Crystal; Space group; Method; Bulk modulus [GPa]
Zr₃Ti₃CoSe₂ (zirconium titanium cobalt selenide); P-62m; HSE06; 144
InGa₃Al₂N₃AsP₂; P1; PET-OMat-S (machine-learned potential); 89
La-Au-Al compound LaAuAl; Imm2; PET-MAD-S 1.6 (machine-learned potential); 63
Ti₆C₃SO; C2; MACE-MPA-0 (machine-learned potential); 168
Ca-Ag-Pd-Zn compound Ca₂AgPdZn; C2/c; PET-OMat-S (machine-learned potential); 50
Cd₃Zn₂Se₂Te₃; R3m; Stillinger-Weber (force field); 51
Mn₅Cr₃Co₄Ge₄ (manganese chromium cobalt germanide); P-43m; MACE-MPA-0 (machine-learned potential); 153
Mg-La-Y compound MgLa₂Y; I-4m2; PBEsol; 34